Simulation summary

## YZr2Zn(110) (P4mm), t_film = 9.3 Å
r²SCAN+SOC results
calculated band gap: 0.00 eV

## NbPd7 (I4/mmm)
PET-MAD-S 1.6 (machine-learned potential) results
volume: 15.2 Å³ per atom

## MoFeRhNi (I-4m2), neutral Mo on the Ni site, 36-atom supercell, referenced to the pure elements
MACE-MPA-0 (machine-learned potential) results
formation energy: 0.97 eV

## CoIn2(100) (Fddd), t_film = 3.9 Å
r2SCAN results
remark: doubtful
spin polarisation near the Fermi level: 16.78 %

## ordered PbS0.5Te0.125Se0.375, 2D sheet
r2SCAN results
remark: doubtful
ionization potential: 4.48 eV

## Sb7As (Fmm2)
rev-vdW-DF2 results
calculated band gap: 0.00 eV

## KH (Fm-3m), neutral K interstitial, 32-atom cell
LDA results
remark: doubtful
net spin moment of the cell: 0.000 μB
largest spin moment on one atom: 0.000 μB

## Sc2Mn2CSi2 (I4/mmm)
r2SCAN results
volume: 15.4 Å³ per atom